Calculated properties

Calculations on one impact of a neutral 8 eV He atom on bare W(100) (incident along the normal, on a line that passes 0.77 Å from W at the top and 1.23 Å from W 1.5 Å below the top, slab at 0 K, depths below the host's highest atom, negative above it) with r²SCAN molecular dynamics (remark: one trajectory, not a mean) yield a projectile KE after 0.7 fs of 7.97 eV, a projectile KE after 4 fs of 7.88 eV, a projectile KE after 7.3 fs of 7.68 eV, a projectile KE after 10.8 fs of 6.78 eV, a projectile KE after 14.6 fs of 1.97 eV and a projectile KE after 16 fs of 3.40 eV.
Calculations on one impact of a neutral 6.8 eV Xe atom on bare Pt(111) slab (angle to normal: 45°, impact parameters: 0.89 Å and 1.11 Å (two top-layer Pt atoms), slab temperature: 0 K, depth origin: topmost host atom, positive downward) with r²SCAN molecular dynamics (remark: one trajectory, not a mean) yield a projectile KE after 118.7 fs of 2.62 eV, a projectile KE after 141.7 fs of 2.75 eV, a projectile KE after 200.7 fs of 3.48 eV, a projectile KE after 229.4 fs of 3.50 eV, a projectile KE after 258.1 fs of 3.47 eV and a projectile KE after 315.9 fs of 3.41 eV.
With r²SCAN molecular dynamics, we obtain for one impact of a neutral 35 eV Ar atom on (2×1)-reconstructed silicon (100) surface with one chlorine atom bonded to each dimer atom (incident along the normal, aimed at a point 0.1 Å from the highest atom, which is Cl, on a line that passes 0.10 Å from Cl 1.9 Å above the top and 0.67 Å from Si at the top, slab at 0 K, depths below the host's highest atom, negative above it) (remark: one trajectory, not a mean) a projectile KE after 66 fs of 0.50 eV, a projectile KE after 105.4 fs of 0.49 eV, a projectile KE after 147.4 fs of 0.49 eV, a projectile KE after 189.4 fs of 0.49 eV and a projectile KE after 228.4 fs of 0.49 eV.